First-principles data

| formula | space group | case | method | remark | result |
|---|---|---|---|---|---|
| ZrSi2 | Cmcm | free-standing 0.84 nm diameter [001] nanowire, 12 atoms per repeat, as Zr4Si8 | PBEsol on rescaled r2SCAN geometries | - | maximum magnetic moment per atomic site 0.29 μB; minimum atomic magnetic moment m_min (negative when opposite to the largest moment) -0.02 μB; sum of local magnetic moments per 12-atom cell 0.27 μB |
| silver | Fm-3m | freestanding (111) thin film (t = 1.19 nm), 5-atomic-layer slab, ordered N adsorption on the top side at a coverage of 6.9 × 10¹⁴ atoms/cm² | r2SCAN | magnetic here, unlike the bulk, perhaps spuriously; functionals differ widely on its moments; the adsorbed layer is unstable against desorbing as molecules | maximum magnetic moment per atomic site 0.19 μB; minimum atomic magnetic moment m_min (negative when opposite to the largest moment) 0.00 μB; sum of local magnetic moments per 11-atom cell 0.24 μB |
| TiSi2 | Cmcm | free-standing 0.45 nm diameter [001] nanowire, 4 atoms per repeat, as TiSi3 | r2SCAN | partly reconstructed from the ideal cut; magnetic here, unlike the bulk, perhaps spuriously | maximum magnetic moment per atomic site 1.48 μB; minimum atomic magnetic moment m_min (negative when opposite to the largest moment) -0.06 μB; sum of local magnetic moments per 4-atom cell 1.40 μB |
| NbP | I41md | free-standing 1.09 nm thick (112) film, 10 atomic layers, unlike faces with the top one Nb-terminated, with 3.4 F atoms/nm² adsorbed in an ordered layer on the top face | PBEsol on rescaled r2SCAN geometries | functionals differ widely on its moments | maximum magnetic moment per atomic site 0.00 μB |
| titanium monosilicide | Pnma | freestanding [001]-oriented nanowire, 1.06 nm in diameter,, modeled as a periodic Ti15Si15 cell of 30 atoms | RPBE on rescaled r2SCAN geometries | - | maximum magnetic moment per atomic site 0.62 μB; minimum atomic magnetic moment m_min (negative when opposite to the largest moment) -0.02 μB; sum of local magnetic moments per 30-atom cell 1.71 μB |
| Al2O3 | R-3c | cleavage on the (10-14) plane, corundum-type structure, a cut that shares one atomic plane's atoms between the two sides, with O outermost on both sides | r2SCAN | this cut was chosen for its relaxed work, and a flat one may break fewer bonds | largest site magnetic moment with the two halves moved rigidly far apart 0.29 μB |